DFT results

a test of r2SCAN's magnetic order (no splitting calculated) run on CoMnO4 (space group I4_1md, tetragonal) finished: mean AM spin splitting at the HSE06 level = 0.000 eV
hybrid DFT (HSE06) run on SrCaFeNbO6 (space group Cc, monoclinic) finished: mean AM spin splitting at the HSE06 level = 0.087 eV
a test of r2SCAN's magnetic order (no splitting calculated) run on MnGe2O6 (space group P4_2/mnm, tetragonal) (remark: not an altermagnet) finished: mean AM spin splitting at the HSE06 level = 0.000 eV
hybrid DFT (HSE06) run on FeInO3 (space group R32) finished: mean AM spin splitting at the HSE06 level = 0.063 eV
a test of r2SCAN+U's magnetic order (no splitting calculated) run on Ni3VO4(AsO4) (space group C2/m, monoclinic) finished: mean AM spin splitting at the HSE06 level = 0.000 eV
hybrid DFT (HSE06) run on Mn(NO3)2 (space group Pa-3, cubic) finished: mean AM spin splitting at the HSE06 level = 0.006 eV
hybrid DFT (HSE06) run on Ni2V2O7 (space group Fdd2, orthorhombic) finished: mean AM spin splitting at the HSE06 level = 0.048 eV
a test of r2SCAN's magnetic order (no splitting calculated) run on SrPrMn2O5F (space group P2_1, monoclinic) (remark: not an altermagnet) finished: mean AM spin splitting at the HSE06 level = 0.000 eV
a study of an altermagnet's splitting in HSE06 (with r2SCAN+rVV10's k-mesh correction) run on MoBr3 (space group R-3c) (remark: from a coarse k-mesh) finished: mean AM spin splitting at the HSE06 level = 0.045 eV
a test of r2SCAN+U's magnetic order (no splitting calculated) run on VMo2O5 (space group Cc, monoclinic) (remark: not an altermagnet, but too close in energy to one to be ranked) finished: mean AM spin splitting at the HSE06 level = 0.000 eV
a test of r2SCAN's magnetic order (no splitting calculated) run on ScOsO4 (space group P2_1/c, monoclinic) (remark: not an altermagnet) finished: mean AM spin splitting at the HSE06 level = 0.000 eV
a test of r2SCAN+U+rVV10's magnetic order (no splitting calculated) run on santarosaite (CuB2O4) (remark: not an altermagnet, but too close in energy to one to be ranked) finished: mean AM spin splitting at the HSE06 level = 0.000 eV
a test of r2SCAN+U's magnetic order (no splitting calculated) run on MnMoO4 (space group I4_1md, tetragonal) finished: mean AM spin splitting at the HSE06 level = 0.000 eV
a test of r2SCAN+U's magnetic order (no splitting calculated) run on TiWO4 (space group P2/m, monoclinic) (remark: not an altermagnet) finished: mean AM spin splitting at the HSE06 level = 0.000 eV
hybrid DFT (HSE06) run on Ba4Mn2Ta2O11F (space group P4_2/mmc, tetragonal) finished: mean AM spin splitting at the HSE06 level = 0.145 eV
a test of r2SCAN+U's magnetic order (no splitting calculated) run on gamma-Fe2SiO4 (space group Fd-3m) finished: mean AM spin splitting at the HSE06 level = 0.000 eV